DFT results

WC predicts that a neutral mercury antisite on the cesium site (Hg_Cs) in cesium palladium mercury bromide (Cs2PdHgBr6) (space group I4/mmm) (40 atoms per supercell) has a total spin moment m_s of the cell of 1 μB and a maximum spin magnetic moment on a single atom of 0.480 μB.
r²SCAN gives the (110) surface plane of tetragonal YSi2 (d_slab = 8.3 Å) an average nearest-neighbor distance of 2.568 angstrom, a vertical distance between the film's topmost and bottommost nuclei of 7.129 angstrom and a minimum nearest-neighbour distance of 2.342 angstrom.
TASK gives the (10-10) surface of Sr2NH (space group R-3m) (5.4 Å film) an IP of 1.42 eV.
vdW-DF-C09 predicts that a (001)-cut slab of intermetallic LuSn2 (thickness ≈ 8 Å, Y substituted for the outermost Lu) (remark: doubtful) has an electronic density of states near the Fermi level (within about 0.2 eV) of 0.496 states/eV per atom.